DFT results

β-SiC, silicon–carbon divacancy, lowest-energy configuration for each charge state | DFT-HSE06 (remark: not checked against measurements) | relaxation volume in charge state +1 with the Fermi level at the valence band maximum 0.3 Å³ | Ω_rel for q = +1 with EF at the conduction-band minimum -0.1 Å³ | minimum dE_f/dε over defect orientations for biaxial tensile strain in the (001) plane, q = +1, EF at the VBM -23 meV/% | upper bound over defect orientations of the formation energy change per unit tensile biaxial strain in the (001) plane, charge +1, Fermi level at VBM 2 meV/% | rate of change of the formation energy with uniaxial-stress tensile strain along [110], q = +1, Fermi energy at the valence band edge, lowest value over orientations -36 meV/% | maximum strain derivative of the defect formation energy over orientations, uniaxial tension along [110], charge state +1, Fermi level at the VBM 38 meV/%
β-Si3N4, substitutional As on the Si site, lowest-energy configuration for each charge state | DFT-HSE06 (remark: not checked against measurements) | relaxation volume in charge state -1 with the Fermi level at the valence band maximum 5.1 Å³ | Ω_rel for q = -1 with EF at the conduction-band minimum 2.9 Å³ | dΔE_f/dε for (001) in-plane biaxial strain (positive in tension), q = -1, εF = 0 at the VBM -231 meV/% | rate of change of the formation energy with uniaxial-stress tensile strain along [100], q = -1, Fermi energy at the valence band edge, lowest value over orientations -148 meV/% | maximum strain derivative of the defect formation energy over orientations, uniaxial tension along [100], charge state -1, Fermi level at the VBM 16 meV/%
AlN, native N interstitial, lowest-energy configuration for each charge state | DFT-HSE06 (remark: not checked against measurements) | relaxation volume in charge state -1 with the Fermi level at the valence band maximum 10.1 Å³ | Ω_rel for q = -1 with EF at the conduction-band minimum 3.1 Å³ | dΔE_f/dε for (001) in-plane biaxial strain (positive in tension), q = -1, εF = 0 at the VBM -334 meV/% | rate of change of the formation energy with uniaxial-stress tensile strain along [100], q = -1, Fermi energy at the valence band edge, lowest value over orientations -153 meV/% | maximum strain derivative of the defect formation energy over orientations, uniaxial tension along [100], charge state -1, Fermi level at the VBM -50 meV/%
GaAs (F-43m), B on Ga's site at the coherent twin boundary on (111), a rotation twin, charge 0 | r2SCAN (VASP) | V_rel (far from the fault) -21.0 Å³
Si, substitutional Tc impurity, lowest-energy configuration for each charge state | DFT-HSE06 | relaxation volume in charge state +1 with the Fermi level at the valence band maximum 3.0 Å³ | Ω_rel for q = +1 with EF at the conduction-band minimum 0.2 Å³ | dΔE_f/dε for (001) in-plane biaxial strain (positive in tension), q = +1, εF = 0 at the VBM -23 meV/% | linear coefficient of E_f(ε) for uniaxial stress in the [110] direction, ε > 0 in tension, charge state +1, εF at the VBM -11 meV/%
beta-Ga2O3, S interstitial defect, in the lowest-energy configuration along its migration path | DFT-r2SCAN (remark: a rival form or path lies close; not checked against measurements) | V_rel (q = 0) 20.1 Å³
PtAl (P213), Al on Pt's site | DFT-r2SCAN | relaxation volume V_rel calculated with a supercell of 216 lattice sites 3.5 Å³ | nearest defect atom–Al distance 2.66 Å | Δr(Al), displacement of the defect atom from the site centre 0.07 Å
NbN (P-6m2, #187), hydrogen trapped by the niobium vacancy, H with 2 Nb and 4 N neighbors | DFT-r2SCAN (remark: rough, from a coarse k-mesh) | relaxation volume -3.4 Å³
hexagonal La2O3 (P-3m1), Si on La's site, in its lowest form at each charge | DFT-r2SCAN (remark: not checked against measurements) | relaxation volume in charge state +1 with the Fermi level at the valence band maximum -2.1 Å³ | Ω_rel for q = +1 with EF at the conduction-band minimum -1.8 Å³ | dΔE_f/dε for (001) in-plane biaxial strain (positive in tension), q = +1, εF = 0 at the VBM 286 meV/% | linear coefficient of E_f(ε) for uniaxial stress in the [100] direction, ε > 0 in tension, charge state +1, εF at the VBM 55 meV/%
NiSi (Pnma, #62), substitutional S on the Ni site | DFT-r2SCAN | relaxation volume V_rel calculated with a supercell of 192 lattice sites 11.5 Å³ | nearest defect atom–Si distance 2.20 Å | Δr(S), displacement of the defect atom from the site centre 0.61 Å | Bader charge on the S point-defect atom -1.46 e
InGaZnO4 (P2/m, #10), zinc–oxygen divacancy, cation-ordered structure, lowest-energy configuration for each charge state | HSEsol (remark: not checked against measurements) | relaxation volume in charge state +1 with the Fermi level at the valence band maximum 1.1 Å³ | Ω_rel for q = +1 with EF at the conduction-band minimum 4.7 Å³
NbSi2 (P6_222, #180), substitutional Co on the Nb site | DFT-r2SCAN (remark: it's magnetic in only some functionals) | relaxation volume V_rel calculated with a supercell of 243 lattice sites -7.2 Å³ | nearest defect atom–Si distance 2.54 Å | Bader charge on the Co point-defect atom -0.01 e | μ_Co of the defect atom (local, > 0 if aligned with the cell moment) 1.00 μB
diamond-cubic Ge (Fd-3m), interstitial Ga, in the lowest form on its migration path | DFT-HSE06 (remark: the same calculation in r2SCAN missed its lab check) | relaxation volume in charge state +1 with the Fermi level at the valence band maximum 22.4 Å³ | Ω_rel for q = +1 with EF at the conduction-band minimum 30.5 Å³
Rh (Fm-3m), Nb on Rh's site | DFT-r2SCAN (remark: the same calculation in PBEsol missed its lab check) | relaxation volume 3.5 Å³ | dE_f/dε for biaxial strain in the (111) plane, tension positive -91 meV/% | strain derivative of the defect formation energy under uniaxial tension along [100] -24 meV/%
bcc Fe (Im-3m, #229), substitutional Ag impurity | DFT-PBEsol (remark: the same calculation in RPBE missed its lab check) | relaxation volume 6.2 Å³ | dE_f/dε for biaxial strain in the (110) plane, tension positive -108 meV/% | strain derivative of the defect formation energy under uniaxial tension along [100] -27 meV/%
Ru, substitutional S impurity | DFT-r2SCAN (remark: the same calculation in PBEsol missed its lab check) | relaxation volume 1.6 Å³ | dE_f/dε for biaxial strain in the (001) plane, tension positive 6 meV/% | strain derivative of the defect formation energy under uniaxial tension along [100] 2 meV/%
monoclinic ZrO2 (P2_1/c, #14), W interstitial defect, in the lowest-energy configuration along its migration path | DFT-r2SCAN (remark: a rival form or path lies close; not checked against measurements) | relaxation volume in charge state +2 with the Fermi level at the valence band maximum 14.9 Å³ | Ω_rel for q = +2 with EF at the conduction-band minimum 15.2 Å³
polar orthorhombic HfO2 (Pca2_1, #29), H interstitial defect, in the lowest-energy configuration along its migration path | DFT-PBEsol (remark: a rival form or path lies close; not checked against measurements) | relaxation volume in charge state +1 with the Fermi level at the valence band maximum 1.4 Å³ | Ω_rel for q = +1 with EF at the conduction-band minimum 3.2 Å³
B2 RuAl, Ru monovacancy | DFT-r2SCAN (remark: not checked against measurements) | relaxation volume -1.5 Å³ | dE_f/dε for biaxial strain in the (001) plane, tension positive 22 meV/% | strain derivative of the defect formation energy under uniaxial tension along [100] 7 meV/%
c-In2O3, substitutional Tc on the In site, lowest-energy configuration for each charge state | DFT-HSE06 (remark: not checked against measurements) | relaxation volume in charge state +1 with the Fermi level at the valence band maximum -5.0 Å³ | Ω_rel for q = +1 with EF at the conduction-band minimum 0.9 Å³
Cu, Ni-vacancy complex, in the lowest-energy configuration along its migration path | DFT-PBEsol (remark: a rival form or path lies close; this method missed its lab check) | relaxation volume -5.2 Å³
zinc blende SiGe, substitutional Cd on the Si site, ordered phase of the alloy, minimum-energy defect configuration at each q | DD-r2SCAN (remark: not checked against measurements) | relaxation volume in charge state -2 with the Fermi level at the valence band maximum 11.7 Å³ | Ω_rel for q = -2 with EF at the conduction-band minimum 17.0 Å³ | dΔE_f/dε for (001) in-plane biaxial strain (positive in tension), q = -2, εF = 0 at the VBM -82 meV/% | linear coefficient of E_f(ε) for uniaxial stress in the [110] direction, ε > 0 in tension, charge state -2, εF at the VBM -40 meV/%
ZrAl (Cmcm), Al vacancy | DFT-r2SCAN | relaxation volume V_rel calculated with a supercell of 96 lattice sites -5.2 Å³
wurtzite GaN (P63mc), Ca on Ga's site, in its lowest form at each charge | DFT-HSE06 (remark: not checked against measurements) | V_rel (q = 0) 11.4 Å³ | slope of the defect formation energy versus biaxial strain in the (001) plane (tensile positive) for charge state 0 -242 meV/% | strain derivative of the defect formation energy for uniaxial stress along [100] (tensile strain positive), charge state 0, minimum over defect orientations -85 meV/% | rate of change of the formation energy with uniaxial-stress tensile strain along [100], q = 0, highest value over orientations -80 meV/%